Computed values

Within rev-vdW-DF2, the reaction Ir(EtCp)(chd)* → Ir(cyclo[CH2CHCHCHCHCH])(EtCp)* + H* on Ir(111) precovered with 1.2 (EtCp) per nm² (1.61 nm² cell, chd: 1,3-cyclohexadiene) (remark: this method missed its lab check on clean surfaces' barriers) is found to have an Ea from the adsorbed reactant of 0.68 eV and a transition-state destabilisation relative to the clean surface, both energies referenced to the gas (positive = less stable) of 0.45 eV.